Within r²SCAN, Ba6Ag2Zn (space group Immm) is found to have a shortest Ag–Ag distance of 2.81 Å, a dNN(Ba–Ag) of 3.37 Å and a dNN(Ba–Zn) of 3.59 Å.

Au2Ga2Bi (space group I4/mmm) was studied in r²SCAN, where its dNN(Au–Ga) equals 2.63 Å and its dNN(Au–Bi) equals 3.19 Å.

Within r²SCAN, PrCrGe3 (space group P63/mmc) is found to have a shortest Ge–Ge distance of 2.55 Å, a dNN(Cr–Ge) of 2.56 Å and a dNN(Pr–Ge) of 3.10 Å.

Within r2SCAN+rVV10, orthorhombic Er₅CoSb₂ (space group Pnma) is found to have a dNN(Er–Co) of 2.64 Å and a dNN(Er–Sb) of 3.05 Å.

Within r²SCAN, CoNi2 (space group Cmcm) is found to have a shortest Co–Co distance of 2.42 Å and a shortest Ni–Ni distance of 2.42 Å.

Within r²SCAN, tetragonal Sc₄HfAl₅ (space group P4/mmm) is found to have a dNN(Hf–Al) of 2.96 Å and a dNN(Sc–Al) of 2.99 Å.

Within r2SCAN+U, BiMg30FeO32 (space group P4/mmm) is found to have a dNN(Mg–O) of 1.98 Å, a dNN(Fe–O) of 2.24 Å and a dNN(Bi–O) of 2.26 Å.

CsNpNbO6 (space group Imma) was studied in r2SCAN+U, where its dNN(Nb–O) equals 1.95 Å, its dNN(Np–O) equals 2.04 Å and its dNN(Cs–O) equals 3.32 Å.

Within r2SCAN+rVV10, monoclinic AgBi₃Te₅ (space group C2/m) is found to have a dNN(Ag–Te) of 2.81 Å and a dNN(Bi–Te) of 2.94 Å.

orthorhombic CaIrInGa (space group Cmc2₁) was studied in r²SCAN, where its dNN(Ir–Ga) equals 2.60 Å, its dNN(Ir–In) equals 2.71 Å and its dNN(Ca–Ir) equals 2.97 Å.

CsSi2BO6 (space group I41/acd) was studied in r²SCAN, where its dNN(B–O) equals 1.47 Å, its dNN(Si–O) equals 1.60 Å and its dNN(Cs–O) equals 3.16 Å.

Within r²SCAN, rhombohedral MgPdO₃ (space group R3c) is found to have a dNN(Mg–O) of 2.01 Å and a dNN(Pd–O) of 2.01 Å.

triclinic Y₃CBr₅ (space group P1̄) was studied in r2SCAN+rVV10, where its shortest C–C distance equals 1.42 Å, its dNN(Y–C) equals 2.18 Å and its dNN(Y–Br) equals 2.77 Å.

Hf3Ni2Si4 (space group C2/m) was studied in r²SCAN, where its dNN(Ni–Si) equals 2.20 Å and its dNN(Hf–Si) equals 2.69 Å.

CuSn2 (space group Pnma) was studied in r²SCAN, where its shortest Cu–Cu distance equals 2.57 Å and its dNN(Cu–Sn) equals 2.75 Å.

Within r²SCAN, Ca2Rh4ZnSn3 (space group P-4m2) is found to have a dNN(Rh–Sn) of 2.58 Å, a dNN(Rh–Zn) of 2.58 Å and a dNN(Ca–Sn) of 3.35 Å.

monoclinic Sr₄PdZn (space group C2/c) was studied in r²SCAN, where its dNN(Sr–Pd) equals 3.10 Å and its dNN(Sr–Zn) equals 3.24 Å.

rhombohedral TlSO₃Cl (space group R3̄m) was studied in r²SCAN, where its dNN(S–O) equals 1.45 Å, its dNN(S–Cl) equals 2.18 Å and its dNN(Tl–O) equals 2.99 Å.

Sr4InO5 (space group I4) was studied in r²SCAN, where its dNN(In–O) equals 2.14 Å and its dNN(Sr–O) equals 2.53 Å.

Within r²SCAN, monoclinic Sr₇O(BO₃)₄ (space group C2/c) is found to have a dNN(B–O) of 1.36 Å and a dNN(Sr–O) of 2.39 Å.

tetragonal Rb₅AuO₂Te (space group P4/mmm) was studied in r2SCAN+rVV10, where its dNN(Au–O) equals 2.00 Å, its dNN(Rb–O) equals 2.72 Å and its dNN(Rb–Te) equals 3.76 Å.

monoclinic Ba₂RhGa₂ (space group C2/m) was studied in r²SCAN, where its dNN(Rh–Ga) equals 2.52 Å and its dNN(Ba–Ga) equals 3.31 Å.

Within r2SCAN+rVV10, triclinic Cr₃Nb₅Se₂₀ (space group P1) is found to have a shortest Se–Se distance of 2.34 Å, a dNN(Nb–Se) of 2.43 Å and a dNN(Cr–Se) of 2.49 Å.

Within r2SCAN+rVV10, CaEuAsCl (space group R3m) is found to have a dNN(Ca–As) of 2.88 Å, a dNN(Eu–As) of 2.96 Å and a dNN(Ca–Cl) of 3.07 Å.